First-principles data

Task: estimate the RPBE result for Ag self-diffusion along the Σ17 (410)[001] symmetric tilt grain boundary in fcc Ag (remark: the same calculation in r2SCAN missed its lab check).
Answer: silver vacancy formation energy 0.27 eV and silver self-interstitial formation energy 0.17 eV